Calculated properties

We ran r2SCAN on substitutional N on the Si site with added H near the Si3N4/Si(001) interface (2.1 Å from interface 1 on the Si side) (remark: one site in one model; includes a wider rearrangement of the stack; not checked against measurements) and found that its H binding energy for a Fermi level at the top of the Si valence band, measured from interstitial H lying 8.5 Å into the Si (positive means bound) is 1.82 eV, its binding energy E_b vs. H_i located 8.5 Å into the Si (E_F at mid-gap of Si, positive = bound) is 2.50 eV and its binding energy relative to interstitial H at a depth of 8.5 Å in the Si (positive if bound) with the Fermi level at the Si conduction band minimum is 2.52 eV.